According to HSE06 on r2SCAN geometries, an O atom (bonded to 3 In; to 3 In and 1 Zn without the defect; 2.55 Å from the defect) at an O vacancy (charge 0; the missing O was bonded to 4 In; nearest metals In at 2.0 Å, In at 2.0 Å, In at 2.5 Å, In at 2.6 Å and In at 3.3 Å) in amorphous In-Zn oxide (In:Zn = 2:1) (remark: such values missed their lab check; a learned potential made the glass; it may ionize in a larger cell; includes a lasting rearrangement of the glass) has a ¹⁷O QCC (C_Q) of 4.77 MHz. According to RPBE//rev-vdW-DF2, the reaction Si2H6* → 2 SiH3* on Si-terminated PtSi(011) (axes b < a < c) precovered with 15.8 Si per nm² (supercell area of 1.58 nm²) (remark: the search may have missed a lower arrangement of the layer) has an E_TS − E(gas-phase reactant) of 1.37 eV and a transition-state destabilization relative to the clean surface, both energies referenced to the gas (positive = less stable) of 0.42 eV. According to r2SCAN+rVV10, the band of the bend of CH bonded to two C and Ru (the 5th highest in wavenumber of 5 such; one mode per cell) at the reacting site after the step RuCp2 → C10H9Ru* + H* (RuCp2 dissociates at a C-H bond of a ring) on Ru(0001), with a quarter layer of O in hcp hollows (2×2) (1.0 nm² cell) (remark: such values missed their lab check in r2SCAN+rVV10; the product may have lower forms) has a band position (harmonic approximation) of 806 1/cm and a ν̃_harm with H replaced by ²H of 612 1/cm. According to r2SCAN+rVV10, rutile-type TiO2 with 1 Er and 1 Ta substituted on the Ti sublattice per 16-formula-unit cell (lowest-energy config. found, stress = 0, SG Cm, ideal rutile axes, a ≤ b) (remark: not checked against measurements; the rutile cell can't hold a distortion that may lower it; functionals disagree on how polar it is; undoped rutile TiO2 comes out much too soft; includes local shifts around the defects) has an average a-axis polar displacement of titanium atoms of 0.003 angstrom, an average polar displacement of Ti along b of 0.003 angstrom and a mean polar off-centring of titanium along the c axis of 0.041 angstrom. At the PBEsol on HSE06 geometries level, Zn_Y in cubic yttrium oxide (charge +2, spin 3/2, on the Y site with 6 O at a mean 2.28 Å, about C3 symmetry, nucleus: Y with 6 O at 2.22 to 2.33 Å, 2.3 Å from the atom with the most spin, mean of 3 alike) (remark: a lower, rearranged state exists; the ground state is unsure; the isotropic part lacks core polarization) shows an isotropic hyperfine constant a of yttrium-89 of 1.98 MHz and a ⁸⁹Y uniaxial hyperfine constant (A∥ − a_iso)/2 of -0.21 MHz. According to HSE06 on r2SCAN geometries, an O atom (bonded to 2 In and 1 Zn; 3.20 Å from the defect) at interstitial H (charge +1; as a hydroxyl; nearest metals In at 2.7 Å, Zn at 2.7 Å, Zn at 2.8 Å, In at 2.8 Å and In at 2.9 Å) in amorphous In-Ga-Zn-O (In:Ga:Zn = 4:1:1) (remark: such values missed their lab check; a learned potential made the glass) has a ¹⁷O QCC (C_Q) of 4.52 MHz. At the rev-vdW-DF2 level, H2O2 adsorbed on Ir(111) precovered with 2.5 Me-amd per nm² (1.61 nm² cell, Me-amd: N,N'-dimethylacetamidinate) shows an O-H bond length of the adsorbed species of 1.00 angstrom and an oxygen–oxygen bond length in the adsorbate of 1.47 angstrom. At the optB88-vdW on rev-vdW-DF2 geometries level, an ordered monolayer of the sulfonic acid C4H10O3S (R-SO3H → RSO3* + ½ H2, R = butyl) on (111) face of bare rhodium (3.22 molecules/nm², 1 per cell) (remark: not checked against measurements) shows a SAM formation energy per molecule vs the unfunctionalized surface and gas-phase precursor (negative if exothermic) of -1.62 eV. According to LAK on r2SCAN geometries, an O atom (bonded to 4 Ga; 2.26 Å from the defect) at an O vacancy (charge +2; the missing O was bonded to 3 Ga; nearest metals Ga at 2.0 Å, Ga at 2.0 Å, Ga at 2.3 Å, Ga at 2.8 Å and Ga at 3.0 Å) in amorphous indium gallium oxide with an atomic In:Ga ratio of 1:5 (remark: such values missed their lab check; a learned potential made the glass) has a ¹⁷O QCC (C_Q) of -2.13 MHz. According to r2SCAN+rVV10, aluminum ad-atom on a free-standing GaTe sheet one layer thick has a charge state with the lowest formation energy at midgap E_F of 1 e. At the ωB97M-V//r2SCAN+rVV10 level, SiH(NMe2)3 adsorbed on bare GaAs(110) (coverage 0.74 per nm², intact) (remark: the same calculation in r2SCAN+rVV10 missed its lab check) shows an electronic adsorption energy ΔE_ads, exothermic negative of -1.20 eV. According to HSE, the Va_Sc-Hf_Sc associate in cubic scandium oxide (No. 206) (in the lowest-lying minimum on its diffusion path) (remark: not checked against measurements) has a relaxation volume for q = -2, E_F at the VBM of 8.8 Å^3 and a relaxation volume ΔV_rel of the -2 charge state, Fermi energy at the conduction band edge of 6.2 Å^3. At the PBE0-D3(BJ)/SMD//B3LYP-D4 level, aqueous Sn–N bond cleavage by H2O2 (O–O bond intact) in the Sn(OH)3-NHSn(OH)3 cluster model of an oxidized tin nitride surface (1 M etchant, 3 extra explicit solvent waters, competing path to the lowest found, bond from metal to incoming group forms first) (remark: this method missed its lab check; rough, as a constrained structure stands in for a saddle; the metal has fewer neighbors than in many solids, so may react far more easily than its film; the metal may hold too few waters; ωB97M-V's barriers on metals are below measured ones; forms with a further bridge, which can be much lower, were left out) shows a largest free energy barrier at 25 °C measured from the reactants or any preceding minimum of 71.6 kJ/mol. According to r2SCAN+rVV10, dicobalt hexacarbonyl tert-butylacetylene adsorbed on bare Cu2O(111) (undissociated, 0.81 molecules/nm²) (remark: partly dissociated, with a bond stretched by over 18%; the surface is metastable, as it has a lower form; a bond of the surface opens) has a total Bader charge summed over the adsorbate atoms, net of nuclear charge of -0.20 e and an adsorption-induced vacuum level shift of -0.17 eV. According to r2SCAN+rVV10//rev-vdW-DF2, the reaction 4 Pt(s) + Si2H6(g) → 2 Pt2Si(s) + 3 H2(g) (remark: not checked against measurements) has a reaction energy (electronic) of -4.98 eV, a free energy change of the reaction at 200 °C, 1 bar of each gas of -5.95 eV, a free energy change of the reaction at 300 °C, 1 bar of each gas of -6.12 eV and a free energy change of the reaction at 400 °C, 1 bar of each gas of -6.30 eV. According to HSE06 on r2SCAN geometries, an O atom (bonded to 2 Ga and 1 Zn; 3.61 Å from the defect) at an O vacancy holding one H (charge +1; as H on metal; the missing O was bonded to 1 Ga and 3 Zn; nearest metals Ga at 1.8 Å, Zn at 2.3 Å, Zn at 2.4 Å, Zn at 2.5 Å and Zn at 3.6 Å) in amorphous gallium zinc oxide with an atomic Ga:Zn ratio of 1:2 (remark: such values missed their lab check; a learned potential made the glass) has a ¹⁷O QCC (C_Q) of 4.78 MHz. At the rev-vdW-DF2 level, the band of the C-H stretch of CH2 bonded to C and N (the higher in wavenumber of 2 such; 3 modes per cell) at the reacting site after the step N-H* + Hf(NEtMe)4 → N-Hf(NEtMe)3* + HNEtMe on Si(100)-(2×1), with one NH2 and one H on each dimer, and every NH2 on the same side of the row (1.2 nm² cell) (remark: the product may have lower forms) shows an average length of the stretching bonds of 1.107 angstrom. According to HISS, O interstitial near the interface of SiO2 and Si0.75Ge0.25(110) strained to Si (0.3 Å inside the Si0.75Ge0.25 from interface no. 1, bonded to 2 Si for the 0 charge state, to 2 Si for the -2 charge state) (remark: one site in one model; its rebonding leaves an atom further out short of a bond; the same calculation in HSE06 missed its lab check) has an effective Hubbard correlation energy U of the defect at charge -1 of -3.43 eV. According to harmonic transition-state theory on optB88-vdW//rev-vdW-DF2, the reaction SiHCl3* → SiHCl2* + Cl* on Si-terminated TaSi2(10-12) precovered with 17.7 Ta per nm² (1.53 nm² cell) (remark: the same calculation in rev-vdW-DF2 missed its lab check on clean surfaces' barriers; an adsorbed state may be short-lived; it may split as it lands; the layer has a lower arrangement that the search missed; the saddle is mainly another motion than the bond's breaking; further bonds break past the saddle) has a lg(k_fwd/s⁻¹) at 200 °C of 12.6, a lg(k_fwd/s⁻¹) at 300 °C of 12.7 and a lg(k_fwd/s⁻¹) at 400 °C of 12.7. According to r²SCAN, rhenium impurity atoms dissolved in molybdenum mononitride (No. 62) (chemical-potential range limited by precipitation of the pure elements or by vacancies forming spontaneously, without other compounds as competing phases) (remark: this method missed its lab check; the perfect host can distort, which makes this less sure; this route is in doubt) has a Q (V_Mo mechanism, equilibrium, Mo-rich, from the most stable site) of 3.54 eV and an activation energy for Mo-vacancy-mediated diffusion at equilibrium under N-rich conditions, referenced to the most stable site of 2.51 eV. At the r2SCAN+rVV10//rev-vdW-DF2 level, the reaction Ni(tmeda)Cl2* → Ni(tmeda)Cl* + Cl* on Ni/Si-terminated NiSi(111) precovered with 5.2 Cl per nm² (1.54 nm² cell, tmeda: tetramethylethylenediamine) (remark: the same calculation in rev-vdW-DF2 missed its lab check on clean surfaces' barriers; the layer rearranges into a higher form than its reference, and a lower one may exist; the search may have missed a lower arrangement of the layer; may be bound too weakly, as this method favours another spin; it binds differently on the clean surface; the top lies below the separated reactants or products) shows a transition-state destabilization relative to the clean surface, both energies referenced to the gas (positive = less stable) of 1.01 eV. At the RPBE level, a single Ag adatom at a close-packed step of Nb(110) (remark: the same calculation in r2SCAN+rVV10 missed its lab check on barriers; the slab's magnetism may be an artefact) shows an E_a for hopping on the upper terrace of 0.216 eV, a hopping activation energy along the base of the step of 0.212 eV, an E_a for step descent by hopping (initial state at the upper step edge) of 0.369 eV, an E_ES (hopping), descent saddle relative to terrace saddle of 0.265 eV, an E_ex for descent of the step (from the upper edge) of 1.051 eV and an Ehrlich–Schwöbel barrier via atomic exchange (saddle-point energy at the step minus that on the terrace) of 0.946 eV. According to r²SCAN, an O atom (bonded to 2 Ga and 1 Zn; 2.48 Å from the defect) at interstitial H (charge -1; as a hydroxyl; nearest metals Ga at 2.3 Å, Ga at 2.4 Å, In at 2.5 Å, Ga at 2.6 Å and In at 2.9 Å) in amorphous In-Ga-Zn-O (In:Ga:Zn = 1:2:1) (remark: not checked against measurements; a learned potential made the glass; metals trap two of the electrons, and in HSE06 such forms are almost never as stable as charge +1; includes a lasting rearrangement of the glass; without the cell's charged background, about 0.2 eV higher per unit of positive charge; with the core hole its sign may differ) has an O 1s binding energy shift in the initial-state approximation, relative to the O mean in the pristine film of 0.27 eV and an initial-state ΔBE(O 1s) vs. the same atom without the defect of 0.14 eV. According to HSE, the Ta_Zr-Mg_Zr associate in monoclinic zirconia (charge -2, spin 1/2, about C1 symmetry, nucleus: Ta with 7 O at 2.00 to 2.25 Å, part of the defect and with the most spin) (remark: transition-metal guests' couplings missed their lab check; much of the isotropic part may be the PAW potential's error; the PAW potential made test molecules' isotropic parts too large; the orbital term is left out, and may be large; the isotropic part lacks core polarization; in a test radical the isotropic part was over 25% off the all-electron value) has a ¹⁸¹Ta isotropic hyperfine constant a of -423 MHz. At the LC-ωPBE-D3(BJ)/SMD//B3LYP-D4 level, the aqueous cleavage of the Ge-O bond of Ge(GeH3)3-OGeH3 (a cluster model of germanium's native oxide) by HF with H3O⁺ (3 additional explicit water molecules, 1 M preassociated etchant, associative pathway) (remark: this method missed its lab check) shows an activation free energy ΔG‡ from the isolated reactants to TS1 at 25 °C (H transfer with formation of the Ge-F bond) of 13.7 kJ/mol, a Gibbs free energy of the intermediate (adduct) relative to the separated reactants at 25 °C of 5.4 kJ/mol and a Gibbs free energy change from the separated reactants to the product complex at 25 °C of -2.2 kJ/mol. At the r²SCAN level, an O atom (bonded to 3 Ga; 3.21 Å from the defect) at interstitial H (charge +1; as a hydroxyl; nearest metals Ga at 2.5 Å, Ga at 2.5 Å, Ga at 2.7 Å, Ga at 2.9 Å and Ga at 3.1 Å) in amorphous Ga2O3 (remark: such values missed their lab check; a learned potential made the glass) shows a ¹⁷O QCC (C_Q) of 6.29 MHz and a η (EFG) of 0.30. At the binary-encounter-Bethe (BEB) theory on G0W0 levels//ωB97X-D3(BJ) level, gaseous Si(vinyl)F2 (name: difluoro(vinyl)silicon) (remark: not checked against measurements) shows an electron collisional ionisation rate coefficient in a Maxwellian plasma with kT_e = 2 eV of 1.9e-16 m³/s, an electron collisional ionisation rate coefficient in a Maxwellian plasma with kT_e = 3 eV of 1.5e-15 m³/s, an electron collisional ionisation rate coefficient in a Maxwellian plasma with kT_e = 5 eV of 1e-14 m³/s and an electron collisional ionisation rate coefficient in a Maxwellian plasma with kT_e = 10 eV of 5.9e-14 m³/s. At the GGA-PBEsol level, the band of the O-H stretch of hydrogen-bonded OH bonded to Si (the highest in wavenumber of 3 such; one mode per cell) at the reacting site after the step O-H* + Si(nPr)(OMe)3 → O-Si(OMe)3* + C3H8 on (101) surface of α-cristobalite SiO2 with 4.9 Q³ silanols/nm² (1.6 nm² surface cell) (remark: such values missed their lab check in r2SCAN+rVV10; the product may have lower forms) shows a band position (harmonic approximation) of 3379 1/cm. At the r2SCAN+rVV10 level, the reaction Fe* + 3 F* + CH4(g) → Fe vacancy + FeF2(CH3)(g) + HF(g) at a top Fe atom (originally bonded to 5 F) on fivefold site on the (01-12) surface of FeF3 (1.33 nm² supercell) (remark: this method missed its lab check on which materials etch) shows an overall reaction energy per atom removed of 6.00 eV. At the LAK on r2SCAN geometries level, a Ga atom (bonded to 4 O and 1 H; to 4 O without the defect; 1.92 Å from the defect) at an O vacancy holding one H (charge -1; as H on metal; the missing O was bonded to 1 In and 2 Ga; nearest metals In at 1.8 Å, Ga at 1.8 Å, Ga at 2.4 Å, Ga at 3.2 Å and Ga at 3.3 Å) in amorphous In-Ga-Zn-O (In:Ga:Zn = 1:4:1) (remark: such values missed their lab check; a learned potential made the glass; metals trap two of the electrons, and in HSE06 such forms are almost never as stable as charge +1) shows a ⁷¹Ga quadrupolar coupling constant C_Q of -14.0 MHz. At the r2SCAN on HSE06 geometries level, In on Hf's site next to Zr on Hf's site in monoclinic HfO2 (P21/c) (charge +1, spin 1, about C1 symmetry, nucleus: O with 2 Hf at 2.07 to 2.10 Å and 1 In at 2.08 Å, 2.77 Å from the atom with the most spin) shows a nuclear quadrupole coupling constant of ¹⁷O of -2.34 MHz and a net spin within the atom's Voronoi cell of 0.098 electrons. At the self-consistent HSE06 on r2SCAN+rVV10 geometries level, a (001) slab of HfO2 in the polar orthorhombic Pca2_1 phase between the LaO faces of shorted LaNiO3(001) electrodes (8 cation planes, electrodes of cubic perovskite LaNiO3 strained to the film lattice, abrupt interfaces and one polar domain, P referenced to centrosymmetric cubic fluorite) (remark: the same calculation in HSE06 missed its lab check; the electrode is strained by up to 6.6%; an electrode reconstructed; a hybrid is unreliable in the metal) shows an E_C − E_F at the interface that the polarisation points away from of 3.70 eV, an electron SBH at the interface on the head side of the polarization vector of 3.02 eV, a Schottky barrier for holes Φ_Bp (P away from the contact) of 2.39 eV and a depth of the valence-band maximum below the electrode Fermi level (P toward the interface) of 3.07 eV.